Simulation summary

AlAu₂Ca in R3̄m, (112̄0) slab, 6.7 Å film / r²SCAN / work function: 3.10 eV
Hf₂LaKO₆ in C2/m / PBEsol / volume: 18.5 Å³ per atom
Hf₃Fe₂Si₄ in C2/m / MACE-MPA-0 (machine-learned potential) / energy of formation: -0.72 eV per atom
PdBaSi₃ in I4mm, (100) slab, 6.6 Å film / HSE06 (remark: doubtful: it includes the strain energy of another functional's geometry) / surface energy: 0.83 J/m²
B2 CsH, (110) slab, 10.5 Å film / r²SCAN / ionization potential: 3.02 eV
Y₂Mg in Cmcm, (001) slab, 13.5 Å film / PBEsol / density of states within about 0.2 eV of the Fermi level: 1.321 states/eV per atom
CoAg₂Ba₂O₂Se₂ in I4/mmm, (100) slab, 8.1 Å film / HSE06 (remark: doubtful: the cells may be in different spin or electronic states, so their differences needn't come from the stated change) / largest spin moment on one atom: 2.522 μB
Ti₃GeO₈ in Cmmm, neutral O vacancy defect (site 3 of 3), 24-atom cell / HSE06 / calculated widest gap near the Fermi level: 2.490 eV / calculated gap between filled and empty levels: 2.490 eV
Al₃Ga₂InP₆ in P3m1, neutral Al-on-In antisite, 48-atom cell, from the pure elements / MACE-MPA-0 (machine-learned potential) / defect formation energy: -1.06 eV
ordered RbAl₀.₅Ga₀.₅Se₁.₅S₀.₅ in P1 / PBEsol / mean electron mass: 0.28 electron masses
CoGaZr₄ in I422 / WC / density of states within about 0.4 eV of the Fermi level: 1.269 states/eV per atom
PbSiGe₆ in I4̄ / PBEsol / volume: 24.2 Å³ per atom